First-principles data

orthorhombic NiMg$_2$O$_3$ in Immm (temperature: 300, grain: 20) was studied in r2SCAN+U (remark: without scattering by spins), where its largest eigenvalue of κ$_{lat}$ (r2SCAN+U, phonon BTE, T = 300 K) equals 35.24 W/m-K, its κ$_l$,avg (300 K, isotopically pure, BTE, r²SCAN+U) equals 34.14 W/m-K, its lattice thermal conductivity along the a axis at 300 K from the Boltzmann transport equation with r2SCAN+U equals 35.24 W/m-K, its r2SCAN+U phonon thermal conductivity in the b direction at 300 K from the Boltzmann transport equation equals 28.22 W/m-K and its r²SCAN+U Boltzmann transport lattice thermal conductivity κ$_{lat}$ along [001] at 300 K equals 34.09 W/m-K.

tetragonal GaCd$_2$CuTe$_4$ in I$\bar{4}$ was studied in DD-r2SCANH with spin-orbit coupling, where its excess of the smallest direct bandgap over the fundamental bandgap at the DD-r2SCANH level equals 0.00 eV.

Ba5PdHf4O14 in P4/m was studied in HSE06 hybrid DFT, where its computed SOC-corrected band gap equals 4.22 eV.

Within r2SCAN+rVV10, the (001) face of orthorhombic Be$_2$SrB in Cmmm is found to have an electron work function of 2.92 eV.

Within r2SCAN meta-GGA, LaZn12Al in Fm-3c (spin-orbit: if heavy) is found to have an electrical resistivity due to phonon scattering at 300 K in the direction of highest conductivity (r²SCAN plus any spin-orbit coupling correction) of 23.16 μΩ-cm, a resistivity anisotropy ρ$_{max}$/ρ$_{min}$ (r2SCAN, with any spin-orbit correction) of 1.00, an electrical resistivity due to phonon scattering at 77 K in the Ziman approximation, using r2SCAN with any correction for spin-orbit interaction of 4.21 μΩ-cm, a temperature coefficient of the phonon-limited resistivity at 300 K (r2SCAN, with any spin-orbit correction) of 0.354 % per K, an electron Drude lifetime τ$_D$ at T = 300 K from r2SCAN, with spin–orbit correction if any of 12.3 fs and a r2SCAN plasma energy including any spin-orbit correction of 4.15 eV.

Within r2SCAN+rVV10, hexagonal W$_2$In$_3$Se$_7$ in P$\bar{6}$ is found to have a density ρ of 6.83 g/cm^3, a decomposition energy (negative if stable) of 28 meV atom⁻¹ and a cohesive energy of 4.24 eV/atom.

rhombohedral Mn$_3$TcSi$_4$ in R3 was studied in r2SCAN meta-GGA, where its mean atomic volume equals 12.6 Å3/atom.

tetragonal GaInCuAgTe$_4$ in I$\bar{4}$ was studied in strained cells' stresses (r2SCAN+rVV10), where its longitudinal modulus C$_L$ as entered in AMSET equals 77 GPa.